| crystal | symmetry | case | method | result |
|---|---|---|---|---|
| CH6F6N3Bi | R-3m | - | DFT-LDA | calculated Eg^dir 0.750 eV |
| C18H10S4 | No. 2 | - | B3PW91 | calculated Eg^dir 2.096 eV |
| AsCl3 | R-3 | at 4 GPa | N12 | calculated Eg^dir 3.605 eV |
| ilmenite-type ZnSiO3 | R-3 | - | MS1 | calculated Eg^dir 4.644 eV |
| C11H12FIN4O3 | P1 | - | HSE12s+SOC | calculated Eg^dir 4.027 eV; orientationally averaged effective hole mass (harmonic average) 2.409 m0 |
| ZrCaN2 | No. 166 | - | HSE06 hybrid DFT | calculated Eg^dir 2.131 eV; polycrystalline shear modulus in the Voigt-Reuss-Hill approximation 135.2 GPa; VRH-averaged elastic modulus E 323.6 GPa; elastic modulus C11 389.5 GPa; elastic modulus C12 91.87 GPa; elastic modulus C13 70.25 GPa |
| RhRbS2 | No. 160 | - | HSEsol+SOC | calculated Eg^dir 2.363 eV; orientationally averaged effective hole mass (harmonic average) 1.208 m0 |
| Sc4C3 | No. 220 | +1.5% biaxial strain in the (001) plane | M06-HF | calculated Eg^dir 5.208 eV |
| C3H3N7O3 | P-1 | -1.6% biaxial strain in the (100) plane | CAM-B3LYP | calculated Eg^dir 7.476 eV |
| NaCs2SbClF5 | No. 107 | - | HSE06 hybrid DFT | calculated Eg^dir 5.181 eV |
| Ag2RuO2F4 | No. 12 | -1% biaxial strain in the (010) plane | TPSSh | calculated Eg^dir 1.713 eV |
| Hf2Zr2Se7Te | Pm | +0.75% uniaxial strain along [100] | B3PW91 | calculated Eg^dir 0.891 eV |